DFT results

At the r2SCAN meta-GGA level, a neutral Se vacancy (site 3 of 4) in Cd3SSe2 (Cm) (36-atom cell, from the pure elements) shows a defect formation energy of 2.86 eV.
According to r2SCAN meta-GGA, a neutral N monovacancy (V<sub>N</sub>) (next to 3 Nb and 3 Ti) in Ti<sub>2</sub>NbMoN<sub>4</sub> (P-3m1) (32-atom cell, from the pure elements) has a defect formation energy of 3.28 eV.
According to SevenNet-l3i5 (machine-learned potential), a neutral Ir monovacancy (V<sub>Ir</sub>) in A15 Ti<sub>3</sub>Ir (32-atom cell, Ir-rich) has a defect formation energy of 3.62 eV.
According to PET-OMat-S (machine-learned potential), the neutral Li interstitial (Li<sub>i</sub>) in NaCl-type silver chloride (32-atom cell, Ag-rich) has a defect formation energy of -1.07 eV.
According to DFT-LDA, a neutral Mo monovacancy (V<sub>Mo</sub>) (next to 6 Te) in MoSeTe (P-6m2) (24-atom cell, from the pure elements) (remark: doubtful: it includes the strain energy of another functional's geometry) has a defect formation energy of 2.83 eV.
According to MACE-MPA-0 (machine-learned potential), neutral antisite Ta on the Mo sublattice (Ta<sub>Mo</sub>) in TaMoS<sub>4</sub> (P-6m2) (24-atom cell, from the pure elements) (remark: doubtful: it includes the strain energy of another functional's geometry) has a defect formation energy of -0.56 eV.
At the DFT-LDA level, a neutral O monovacancy (V<sub>O</sub>) (site 3 of 4) in ScInSi<sub>2</sub>O<sub>7</sub> (C2) (33-atom cell, from the pure elements) (remark: doubtful: it includes the strain energy of another functional's geometry) shows a defect formation energy of 5.94 eV.
According to PW91, a neutral La vacancy in La2Si3O9 (P63/m) (28-atom cell, from the pure elements) (remark: doubtful: it includes the strain energy of another functional's geometry) has a defect formation energy of 14.95 eV.
At the GGA-PBEsol level, a neutral O monovacancy (V<sub>O</sub>) (next to 6 Ce) in Ce<sub>2</sub>LaO<sub>3</sub> (P-3m1) (24-atom cell, from the pure elements) shows a defect formation energy of 6.97 eV.
According to PET-MAD-S 1.6 (machine-learned potential), a neutral W monovacancy (V<sub>W</sub>) in ZrWS<sub>3</sub>Se (P3m1) (24-atom cell, from the pure elements) (remark: doubtful: it includes the strain energy of another functional's geometry) has a defect formation energy of 4.92 eV.
At the GGA-PBE level, a neutral Sc monovacancy (V<sub>Sc</sub>) in Sc<sub>2</sub>O<sub>2</sub>Se (I4/mmm) (45-atom cell, from the pure elements) shows a defect formation energy of 8.12 eV.
At the r2SCAN meta-GGA level, a neutral Ge vacancy (site 4 of 7) in Ge7Si5 (P3m1) (48-atom cell, Ge-rich) (remark: doubtful) shows a defect formation energy of 2.72 eV.